Relaxed structures from a DFT study of N in place of O at the 180° domain wall on (010) in polar orthorhombic (Pca21) Hf0.5Zr0.5O2

They can include metastable forms and reference structures, such as a clean host or a free molecule. Learned potentials proposed many of the starting structures, and made any amorphous part.

The defect with the wall at one place (Hf44NO175Zr44, charge -1), relaxed in r2SCAN+rVV10:
264
Lattice="5.1317 5.1459 0 -5.1317 5.1459 0 -0.1282 0.0544 54.5146" pbc="T T T"
O 1.259 3.716 0.016
O -1.288 3.997 0.024
O 3.844 3.997 0.024
O -3.917 6.197 -0.004
O 1.215 6.197 -0.004
O 1.259 8.862 0.016
Hf 0.001 2.495 1.161
Zr -2.53 5.236 1.177
Zr 2.601 5.235 1.177
Hf 0.001 7.641 1.161
O 1.776 1.909 2.168
O -0.786 5.918 2.203
O 4.346 5.918 2.203
O 1.776 7.055 2.168
O -0.874 3.372 2.757
O -3.443 4.457 2.798
O 1.689 4.457 2.799
O -0.874 8.518 2.757
Zr -2.631 2.739 3.8
Zr 2.501 2.739 3.8
Hf -0.066 5.016 3.817
Hf -0.066 10.162 3.818
O -1.325 1.394 4.774
O -3.908 6.368 4.771
O 1.224 6.368 4.771
O -1.325 6.54 4.774
O 1.233 3.804 5.171
O -1.315 3.957 5.169
O 3.817 3.957 5.169
O 1.233 8.95 5.171
Hf -0.05 2.434 6.107
Zr -2.615 5.323 6.113
Zr 2.517 5.323 6.113
Hf -0.05 7.58 6.107
O 1.806 1.941 7.073
O -0.749 5.863 7.098
O 4.383 5.863 7.098
O 1.806 7.087 7.073
O -0.745 3.288 7.793
O -3.322 4.516 7.817
O 1.809 4.516 7.817
O -0.745 8.434 7.793
Zr -2.613 2.752 8.762
Zr 2.518 2.752 8.762
Hf -0.048 5.006 8.77
Hf -0.048 10.152 8.77
O -1.318 1.382 9.718
O -3.902 6.381 9.715
O 1.23 6.381 9.715
O -1.318 6.528 9.718
O 1.231 3.8 10.121
O -1.318 3.964 10.119
O 3.814 3.964 10.119
O 1.231 8.946 10.121
Hf -0.06 2.442 11.06
Zr -2.624 5.318 11.07
Zr 2.507 5.318 11.07
Hf -0.06 7.588 11.06
O 1.721 1.894 12.071
O -0.841 5.928 12.11
O 4.291 5.928 12.11
O 1.721 7.04 12.071
O -0.762 3.339 12.699
O -3.339 4.479 12.726
O 1.793 4.478 12.727
O -0.762 8.485 12.699
Zr -2.545 2.698 13.698
Zr 2.587 2.698 13.698
Hf 0.009 5.056 13.712
Hf 0.009 10.202 13.712
O -1.224 1.471 14.802
O -3.805 6.289 14.786
O 1.327 6.289 14.787
O -1.224 6.617 14.802
O 1.227 3.657 14.959
O -1.326 4.096 14.965
O 3.806 4.096 14.965
O 1.227 8.803 14.959
Hf -0.095 2.588 16.129
Zr -2.663 5.184 16.126
Zr 2.469 5.184 16.125
Hf -0.095 7.734 16.129
O 1.196 1.548 17.357
O -1.38 3.614 17.361
O -3.964 4.158 17.357
O 1.167 4.158 17.357
O -1.358 6.224 17.367
O 3.773 6.224 17.367
O 1.196 6.694 17.357
O -1.38 8.76 17.361
Zr 2.484 2.582 18.623
Hf -0.086 5.19 18.621
Hf 5.046 5.19 18.621
Zr 2.484 7.727 18.623
O 1.145 3.675 19.76
O -1.408 4.11 19.767
O 3.724 4.11 19.767
O 1.144 8.821 19.76
O 1.071 1.155 19.92
O -1.48 1.476 19.933
O 1.071 6.301 19.92
O -1.48 6.622 19.933
Hf -0.176 2.713 21.033
Zr -2.755 5.071 21.049
Zr 2.377 5.071 21.049
Hf -0.176 7.859 21.033
O -1.96 3.291 21.999
O 3.172 3.291 21.999
O 0.596 4.428 22.027
O 0.596 9.574 22.027
O 0.702 1.832 22.609
O -1.86 5.884 22.648
O 3.272 5.884 22.648
O 0.702 6.978 22.609
Hf -0.089 0.182 23.684
Hf -0.089 5.328 23.684
Zr -2.656 7.596 23.675
Zr 2.475 7.596 23.675
O 1.163 3.804 24.604
O -1.386 3.97 24.601
O 3.746 3.97 24.6
O 1.163 8.95 24.604
O -1.373 1.385 25.011
O -3.956 6.39 25.008
O 1.175 6.39 25.008
O -1.373 6.53 25.011
Hf -0.101 2.765 25.973
Zr -2.668 5.014 25.982
Zr 2.464 5.014 25.982
Hf -0.101 7.912 25.972
O -1.971 3.244 26.898
O 0.584 4.492 26.922
O -1.97 8.39 26.898
O 0.584 9.638 26.923
O 0.61 1.909 27.631
O 0.612 7.054 27.63
O -1.943 5.827 27.655
O 3.188 5.826 27.656
Hf -0.075 0.195 28.639
Hf -0.075 5.343 28.637
Zr -2.641 7.586 28.633
Zr 2.49 7.585 28.633
O 1.188 3.826 29.531
O -1.362 3.953 29.526
O 3.77 3.953 29.528
O 1.187 8.968 29.53
O -1.347 1.374 29.967
O -3.928 6.402 29.962
O 1.203 6.401 29.964
O -1.346 6.521 29.964
Hf -0.077 2.774 30.912
Zr -2.641 5.01 30.923
Zr 2.489 5.011 30.927
Hf -0.075 7.913 30.919
O -1.957 3.238 31.829
O -1.955 8.387 31.827
O 0.599 4.499 31.858
O 0.6 9.645 31.85
O 0.619 1.916 32.568
O -1.923 5.828 32.591
O 3.199 5.824 32.605
O 0.622 7.06 32.581
Hf -0.057 0.195 33.574
Hf -0.055 5.337 33.59
Zr -2.621 7.581 33.572
Zr 2.519 7.589 33.585
O 1.223 3.828 34.473
O 3.8 3.939 34.459
O -1.357 3.966 34.46
O 1.207 8.969 34.464
O -1.322 1.362 34.921
O -3.903 6.388 34.871
O 1.231 6.405 34.909
O -1.327 6.519 34.91
Hf -0.039 2.753 35.89
Zr -2.635 5.021 35.867
Zr 2.52 4.999 35.854
Hf -0.043 7.91 35.851
O -1.958 3.23 36.755
O -4.501 4.466 36.795
O 0.628 4.532 36.783
O -1.896 8.392 36.77
N 0.662 1.912 37.547
O 0.653 7.074 37.545
O -1.853 5.793 37.55
O 3.173 5.786 37.586
Hf -0.021 0.233 38.49
Hf -0.01 5.349 38.507
Zr -2.651 7.546 38.452
Zr 2.555 7.576 38.492
O -3.867 3.841 39.42
O -1.29 3.928 39.418
O 1.254 3.853 39.443
O -1.306 9.076 39.44
O -1.309 1.359 39.89
O -3.881 6.399 39.941
O 1.253 6.418 39.877
O -1.302 6.489 39.879
Hf -0.038 7.921 40.739
Hf -0.02 2.765 40.756
Zr -2.583 4.997 40.766
Zr 2.547 4.994 40.758
O -1.904 3.236 41.735
O -1.907 8.384 41.747
O -4.484 4.474 41.768
O 0.643 4.481 41.765
O 0.602 1.929 42.504
O -1.946 5.8 42.523
O 3.19 5.799 42.518
O 0.609 7.067 42.483
Hf -0.06 0.191 43.421
Hf -0.06 5.341 43.421
Zr -2.628 7.576 43.417
Zr 2.503 7.574 43.407
O 1.221 3.824 44.382
O -1.33 3.939 44.375
O 1.22 8.967 44.381
O -1.329 9.087 44.38
O -1.35 1.374 44.815
O -3.93 6.386 44.815
O 1.202 6.389 44.809
O -1.347 6.521 44.817
Hf -0.06 2.761 45.698
Zr -2.624 5.004 45.705
Zr 2.506 5.008 45.706
Hf -0.058 7.908 45.7
O -1.912 3.256 46.697
O -4.489 4.464 46.724
O 0.641 4.465 46.723
O -1.912 8.403 46.698
O 0.597 1.908 47.414
O -1.956 5.816 47.439
O 3.176 5.816 47.44
O 0.599 7.052 47.413
Hf -0.1 0.182 48.362
Hf -0.1 5.327 48.362
Zr -2.668 7.585 48.353
Zr 2.464 7.586 48.354
O 1.174 3.8 49.36
O -1.374 3.964 49.356
O 3.758 3.964 49.356
O 1.175 8.946 49.36
O -1.384 1.417 49.732
O -3.964 6.345 49.723
O 1.168 6.345 49.723
O -1.384 6.563 49.731
Hf -0.075 2.739 50.663
Zr -2.642 5.028 50.681
Zr 2.489 5.027 50.68
Hf -0.075 7.885 50.663
O -1.7 3.398 51.801
O -4.266 4.286 51.848
O 0.865 4.286 51.848
O -1.7 8.544 51.801
O 0.646 1.768 52.251
O -1.919 5.915 52.297
O 3.213 5.915 52.297
O 0.646 6.914 52.251
Zr 2.308 2.561 53.266
Hf -0.213 5.234 53.295
Hf 4.919 5.234 53.295
Zr 2.308 7.707 53.266
O -1.463 1.573 54.482
O -1.463 6.719 54.482

The defect with the wall at one place (Hf44NO175Zr44, charge -1), relaxed in r2SCAN+rVV10:
264
Lattice="5.1317 5.1459 0 -5.1317 5.1459 0 -0.1282 0.0544 54.5146" pbc="T T T"
O -3.839 6.194 0.019
O 1.293 6.194 0.018
Hf 0.047 2.525 1.202
Zr -2.476 5.208 1.231
Zr 2.656 5.208 1.232
Hf 0.047 7.67 1.202
O -0.8 0.835 2.242
O 1.764 1.864 2.198
O -0.8 5.981 2.242
O 1.764 7.01 2.198
O -1 3.461 2.669
O -3.566 4.384 2.719
O 1.566 4.384 2.719
O -1.001 8.608 2.669
Zr -2.646 2.738 3.823
Zr 2.486 2.738 3.823
Hf -0.082 5.025 3.841
Hf -0.082 10.171 3.841
O -1.325 1.416 4.777
O -3.906 6.351 4.769
O 1.226 6.351 4.769
O -1.325 6.562 4.777
O -1.333 3.963 5.147
O 3.799 3.963 5.146
O 1.216 3.802 5.152
O 1.216 8.948 5.151
Hf -0.057 2.436 6.139
Zr -2.623 5.325 6.148
Zr 2.509 5.324 6.148
Hf -0.058 7.582 6.139
O 1.801 1.949 7.063
O -0.753 5.855 7.086
O 4.379 5.855 7.087
O 1.8 7.094 7.063
O -0.795 3.297 7.782
O -3.373 4.508 7.807
O 1.761 4.51 7.809
O -0.796 8.443 7.782
Zr -2.662 2.758 8.796
Zr 2.471 2.758 8.798
Hf -0.096 5.003 8.802
Hf -0.098 10.146 8.803
O 1.191 1.242 9.686
O -1.359 1.374 9.689
O 1.192 6.39 9.69
O -1.357 6.52 9.689
O 1.174 3.825 10.126
O -1.376 3.94 10.121
O 3.756 3.94 10.125
O 1.174 8.968 10.126
Hf -0.093 2.425 11.075
Zr -2.661 5.333 11.09
Zr 2.47 5.336 11.091
Hf -0.092 7.569 11.082
O 1.798 1.966 11.976
O -0.764 5.835 12.005
O 4.368 5.838 12.004
O 1.79 7.105 11.995
O -0.798 3.277 12.732
O -0.803 8.419 12.741
O -3.379 4.514 12.761
O 1.759 4.521 12.767
Zr 2.431 2.759 13.745
Hf -0.132 4.991 13.746
Hf -0.135 10.136 13.738
Zr -2.683 2.771 13.758
O 1.136 1.259 14.556
O 1.146 6.415 14.621
O -1.392 6.501 14.608
O 3.728 6.488 14.627
O -1.396 3.925 15.063
O 1.139 3.855 15.067
O 3.72 3.927 15.08
O 1.132 8.99 15.085
Hf -0.084 2.402 16.026
Zr 2.426 5.34 16.006
Zr -2.7 5.383 16.023
Hf -0.138 7.57 15.997
N 1.785 1.964 16.909
O -0.73 5.819 16.938
O 1.767 7.119 16.919
O 4.306 5.831 16.968
O -0.791 3.274 17.706
O -3.352 4.509 17.744
O -0.73 8.407 17.721
O 1.79 4.58 17.752
Zr 2.453 2.741 18.595
Zr -2.675 2.759 18.638
Hf -0.103 4.993 18.655
Hf -0.092 10.149 18.651
O 1.166 1.239 19.617
O -1.378 1.367 19.59
O 1.166 6.407 19.587
O -1.378 6.5 19.582
O 1.169 3.826 20.032
O -1.375 3.934 20.035
O 3.783 3.958 20.04
O 1.187 8.964 20.042
Hf -0.1 2.427 20.919
Zr -2.664 5.331 20.925
Zr 2.465 5.325 20.913
Hf -0.108 7.577 20.91
O 1.769 1.946 21.909
O -0.787 5.864 21.927
O 4.337 5.868 21.938
O 1.764 7.087 21.902
O -0.753 3.279 22.641
O -0.751 8.421 22.642
O -3.331 4.53 22.668
O 1.802 4.53 22.663
Zr -2.635 2.754 23.567
Zr 2.498 2.759 23.573
Hf -0.068 5.007 23.579
Hf -0.07 10.151 23.581
O -1.349 1.381 24.557
O -3.932 6.387 24.552
O 1.201 6.387 24.552
O -1.347 6.526 24.554
O 1.218 3.802 24.961
O -1.33 3.969 24.958
O 3.801 3.97 24.96
O 1.219 8.944 24.962
Hf -0.081 2.444 25.868
Zr -2.645 5.32 25.877
Zr 2.486 5.322 25.879
Hf -0.081 7.589 25.869
O 1.683 1.882 26.919
O 1.681 7.027 26.92
O -0.879 5.945 26.958
O 4.252 5.946 26.959
O -0.76 3.345 27.533
O -0.76 8.491 27.533
O -3.335 4.478 27.561
O 1.797 4.478 27.562
Zr -2.537 2.699 28.502
Zr 2.594 2.699 28.501
Hf 0.015 5.059 28.518
Hf 0.015 10.205 28.519
O -1.238 1.468 29.644
O -3.819 6.295 29.632
O 1.313 6.295 29.632
O -1.238 6.614 29.644
O 1.254 3.661 29.795
O -1.297 4.094 29.803
O 3.835 4.094 29.803
O 1.254 8.807 29.796
Hf -0.068 2.576 30.929
Zr -2.639 5.191 30.927
Zr 2.492 5.191 30.928
Hf -0.069 7.722 30.929
O 1.196 1.545 32.197
O -1.304 3.608 32.211
O -3.888 4.155 32.207
O 1.244 4.155 32.206
O -1.358 6.218 32.208
O 3.774 6.218 32.208
O 1.196 6.691 32.197
O -1.304 8.754 32.211
Zr -2.622 2.586 33.426
Hf -5.19 5.175 33.422
Hf -0.059 5.175 33.422
Zr -2.623 7.732 33.426
O 1.173 3.669 34.598
O -1.38 4.112 34.605
O 3.752 4.111 34.605
O 1.173 8.815 34.599
O -1.495 1.48 34.781
O -4.074 6.294 34.764
O 1.057 6.294 34.764
O -1.495 6.626 34.781
Hf -0.169 2.711 35.842
Hf -0.168 7.857 35.842
Zr -2.746 5.068 35.856
Zr 2.386 5.068 35.855
O -1.954 3.287 36.837
O -1.954 8.433 36.837
O 0.601 4.429 36.864
O 0.601 9.574 36.864
O 0.668 1.844 37.459
O -1.894 5.868 37.498
O 3.238 5.868 37.498
O 0.668 6.99 37.459
Hf -0.107 0.179 38.496
Hf -0.107 5.325 38.496
Zr -2.674 7.594 38.484
Zr 2.458 7.594 38.485
O 1.154 3.805 39.444
O -1.395 3.964 39.441
O 3.737 3.964 39.442
O 1.154 8.95 39.444
O -3.983 6.386 39.849
O 1.149 6.386 39.849
O -1.4 1.383 39.852
O -1.4 6.529 39.852
Hf -0.12 2.762 40.784
Zr -2.686 5.012 40.791
Zr 2.446 5.012 40.791
Hf -0.12 7.908 40.784
O -1.988 3.245 41.739
O -1.988 8.391 41.739
O 0.566 4.484 41.765
O 0.566 9.63 41.764
O 0.571 1.911 42.472
O -1.984 5.818 42.498
O 3.148 5.818 42.498
O 0.571 7.056 42.473
Zr -2.681 7.581 43.443
Zr 2.451 7.581 43.442
Hf -0.114 0.192 43.451
Hf -0.115 5.338 43.45
O 1.155 3.821 44.374
O -1.394 3.948 44.371
O 3.738 3.948 44.371
O 1.155 8.967 44.373
O -1.393 1.375 44.805
O -3.975 6.394 44.802
O 1.156 6.394 44.803
O -1.393 6.521 44.805
Hf -0.114 2.765 45.728
Zr -2.68 5.008 45.737
Zr 2.451 5.008 45.737
Hf -0.114 7.911 45.728
O -1.982 3.245 46.68
O 0.572 4.482 46.705
O -1.982 8.391 46.68
O 0.572 9.629 46.704
O 0.568 1.909 47.411
O -1.986 5.819 47.436
O 3.145 5.819 47.436
O 0.568 7.055 47.411
Hf -0.12 0.188 48.394
Hf -0.12 5.333 48.394
Zr -2.687 7.586 48.387
Zr 2.444 7.586 48.388
O 1.146 3.811 49.331
O -1.402 3.959 49.329
O 3.73 3.959 49.329
O 1.146 8.956 49.331
O -1.394 1.396 49.733
O -3.976 6.372 49.73
O 1.156 6.372 49.729
O -1.394 6.542 49.733
Hf -0.103 2.749 50.682
Zr -2.67 5.025 50.699
Zr 2.462 5.025 50.699
Hf -0.103 7.895 50.682
O -1.859 3.307 51.702
O -4.428 4.394 51.744
O 0.704 4.394 51.745
O -1.859 8.453 51.702
O 0.613 1.849 52.3
O -1.948 5.854 52.335
O 3.184 5.854 52.335
O 0.613 6.995 52.3
Hf -0.172 0.123 53.339
Hf -0.172 5.269 53.34
Zr -2.771 7.676 53.323
Zr 2.361 7.676 53.323
O -1.384 1.566 54.503
O 1.123 3.772 54.481
O -1.424 4.044 54.489
O 3.707 4.044 54.489
O -1.384 6.712 54.503
O 1.123 8.918 54.481

The defect with the wall at one place (Hf44NO175Zr44, charge -1), relaxed in r2SCAN+rVV10:
264
Lattice="5.1317 5.1459 0 -5.1317 5.1459 0 -0.1282 0.0544 54.5146" pbc="T T T"
O -3.806 6.195 0.009
O 1.325 6.195 0.009
Hf 0.079 2.528 1.192
Zr -2.442 5.212 1.222
Zr 2.689 5.211 1.222
Hf 0.079 7.674 1.192
O -0.765 0.838 2.232
O 1.8 1.868 2.188
O -0.764 5.984 2.232
O 1.8 7.014 2.187
O -0.966 3.464 2.662
O -3.531 4.388 2.711
O 1.6 4.388 2.711
O -0.966 8.61 2.662
Zr -2.614 2.741 3.814
Zr 2.517 2.742 3.814
Hf -0.049 5.027 3.832
Hf -0.049 10.173 3.831
O -1.293 1.42 4.769
O -3.874 6.355 4.762
O 1.258 6.355 4.761
O -1.293 6.566 4.768
O 1.247 3.805 5.141
O -1.302 3.967 5.137
O 3.83 3.968 5.137
O 1.247 8.95 5.14
Hf -0.027 2.442 6.129
Zr -2.591 5.328 6.139
Zr 2.54 5.328 6.139
Hf -0.027 7.587 6.129
O 1.822 1.948 7.06
O -0.732 5.867 7.086
O 4.399 5.867 7.086
O 1.822 7.093 7.061
O -0.765 3.307 7.767
O -3.342 4.509 7.793
O 1.79 4.509 7.793
O -0.766 8.453 7.767
Zr -2.619 2.755 8.785
Zr 2.512 2.755 8.785
Hf -0.055 5.013 8.791
Hf -0.055 10.159 8.79
O -1.312 1.392 9.704
O -3.896 6.381 9.698
O 1.237 6.381 9.7
O -1.311 6.538 9.701
O 1.214 3.808 10.105
O -1.335 3.966 10.103
O 3.797 3.967 10.103
O 1.214 8.952 10.104
Hf -0.064 2.449 11.084
Zr -2.63 5.322 11.096
Zr 2.502 5.321 11.096
Hf -0.065 7.595 11.083
O 1.739 1.916 12.04
O 1.732 7.057 12.048
O -0.827 5.914 12.082
O 4.302 5.918 12.086
O -0.799 3.345 12.69
O -3.383 4.474 12.709
O 1.751 4.48 12.715
O -0.802 8.491 12.688
Zr -2.586 2.709 13.726
Zr 2.544 2.71 13.729
Hf -0.03 5.061 13.736
Hf -0.034 10.202 13.737
O -3.801 6.283 14.725
O -1.23 1.488 14.78
O 1.323 6.288 14.754
O -1.226 6.635 14.77
O 1.165 3.669 14.965
O -1.389 4.108 14.959
O 3.74 4.108 14.962
O 1.167 8.813 14.961
Hf -0.16 2.607 16.16
Zr -2.725 5.198 16.151
Zr 2.406 5.197 16.167
Hf -0.144 7.736 16.16
O 1.204 1.574 17.27
O -1.362 6.228 17.323
O 3.765 6.236 17.348
O 1.201 6.724 17.318
O -1.453 3.628 17.367
O -4.028 4.166 17.375
O 1.095 4.172 17.379
O -1.447 8.773 17.359
Zr 2.401 2.597 18.633
Hf 4.944 5.143 18.634
Hf -0.206 5.159 18.661
Zr 2.415 7.758 18.675
O 1.055 3.632 19.8
O -1.538 4.15 19.783
O 3.621 4.126 19.78
O -4.065 6.233 19.802
O 1.035 8.774 19.815
O -1.502 1.507 19.925
O 1.047 6.233 19.882
O -1.498 6.672 19.863
Hf -0.148 2.599 21.11
Zr 2.349 5.11 21.101
Hf -0.206 7.724 21.104
Zr -2.864 5.138 21.153
O -1.79 3.439 22.107
O 3.333 3.442 22.09
O 0.772 4.231 22.161
O 0.756 9.288 22.194
N 1.064 1.543 22.41
O -1.457 6.069 22.426
O 3.537 6.019 22.527
O 1.042 6.749 22.45
Hf 0.001 0.185 23.636
Zr -2.637 7.572 23.582
Zr 2.537 7.612 23.626
Hf -0.012 5.297 23.658
O -1.309 3.995 24.643
O 1.245 3.765 24.662
O 3.827 3.998 24.659
O 1.253 8.917 24.675
O -1.355 1.406 24.995
O 1.195 6.373 24.993
O -1.359 6.523 24.973
O -3.943 6.373 25.051
Zr 2.518 5.007 25.947
Hf -0.076 7.903 25.943
Hf -0.054 2.752 25.962
Zr -2.624 5.013 25.966
O -1.903 3.253 26.938
O -1.912 8.392 26.939
O -4.486 4.462 26.973
O 0.648 4.472 26.96
O 0.639 7.047 27.645
O 0.635 1.907 27.667
O -1.912 5.822 27.68
O 3.221 5.819 27.672
Hf -0.059 0.187 28.618
Hf -0.056 5.335 28.614
Zr -2.625 7.58 28.612
Zr 2.503 7.577 28.6
O 1.217 3.819 29.566
O -1.333 3.944 29.559
O 3.798 3.945 29.562
O 1.217 8.961 29.568
O -1.349 1.373 29.994
O -3.927 6.389 29.997
O 1.203 6.389 29.99
O -1.345 6.519 29.996
Hf -0.064 2.762 30.893
Zr -2.626 5.003 30.9
Zr 2.503 5.006 30.901
Hf -0.062 7.909 30.895
O -1.938 3.24 31.863
O 0.614 4.482 31.888
O -1.938 8.387 31.863
O 0.615 9.628 31.889
O 0.602 1.917 32.608
O -1.951 5.807 32.632
O 3.18 5.807 32.633
O 0.605 7.061 32.606
Hf -0.072 0.192 33.562
Hf -0.072 5.338 33.562
Zr -2.638 7.576 33.552
Zr 2.494 7.576 33.553
O 1.204 3.823 34.497
O -1.346 3.941 34.494
O 3.786 3.941 34.494
O 1.204 8.968 34.497
O -1.354 1.37 34.935
O -3.936 6.394 34.932
O 1.196 6.394 34.932
O -1.354 6.516 34.934
Hf -0.072 2.765 35.836
Zr -2.638 5.004 35.843
Zr 2.494 5.004 35.843
Hf -0.072 7.911 35.836
O -1.952 3.239 36.796
O 0.601 4.486 36.821
O -1.952 8.385 36.796
O 0.601 9.632 36.821
O 0.594 1.918 37.543
O 0.594 7.064 37.543
O -1.96 5.808 37.568
O 3.171 5.808 37.568
Hf -0.079 0.193 38.504
Hf -0.079 5.339 38.504
Zr -2.645 7.577 38.496
Zr 2.487 7.577 38.496
O 1.195 3.823 39.43
O -1.354 3.942 39.427
O 3.777 3.942 39.427
O 1.195 8.969 39.43
O -1.358 1.37 39.869
O -3.94 6.395 39.866
O 1.192 6.395 39.866
O -1.358 6.516 39.869
Hf -0.078 2.766 40.778
Zr -2.644 5.005 40.785
Zr 2.487 5.005 40.785
Hf -0.078 7.912 40.778
O -1.958 3.239 41.73
O -1.958 8.385 41.729
O 0.596 4.488 41.755
O 0.595 9.634 41.755
O 0.593 1.916 42.476
O -1.961 5.811 42.501
O 3.17 5.81 42.501
O 0.593 7.062 42.476
Hf -0.081 0.193 43.446
Hf -0.081 5.339 43.446
Zr -2.647 7.578 43.438
Zr 2.485 7.578 43.438
O 1.191 3.822 44.366
O -1.359 3.944 44.364
O 3.773 3.944 44.364
O 1.191 8.968 44.366
O -1.358 1.373 44.801
O -3.94 6.394 44.798
O 1.192 6.394 44.798
O -1.358 6.519 44.801
Hf -0.079 2.765 45.721
Zr -2.645 5.007 45.729
Zr 2.487 5.007 45.729
Hf -0.079 7.911 45.721
O -1.947 3.245 46.672
O -4.525 4.483 46.697
O 0.607 4.483 46.697
O -1.947 8.391 46.673
O 0.602 1.91 47.404
O -1.953 5.818 47.429
O 3.179 5.818 47.429
O 0.602 7.056 47.404
Hf -0.086 0.188 48.386
Hf -0.085 5.334 48.386
Zr -2.652 7.586 48.38
Zr 2.479 7.586 48.38
O 1.182 3.811 49.324
O -1.366 3.959 49.322
O 3.765 3.959 49.322
O 1.182 8.957 49.324
O -1.359 1.396 49.725
O -3.941 6.372 49.721
O 1.191 6.372 49.721
O -1.359 6.542 49.725
Hf -0.068 2.749 50.674
Zr -2.634 5.025 50.692
Zr 2.497 5.026 50.691
Hf -0.068 7.896 50.674
O -1.822 3.309 51.696
O -4.39 4.393 51.738
O 0.742 4.393 51.738
O -1.822 8.455 51.696
O 0.648 1.848 52.291
O -1.913 5.854 52.327
O 3.218 5.855 52.327
O 0.648 6.994 52.291
Hf -0.138 0.124 53.33
Hf -0.138 5.27 53.33
Zr -2.738 7.679 53.314
Zr 2.393 7.679 53.314
O -1.352 1.569 54.494
O 1.156 3.773 54.473
O -1.39 4.047 54.482
O 3.741 4.047 54.482
O -1.352 6.715 54.494
O 1.156 8.919 54.473
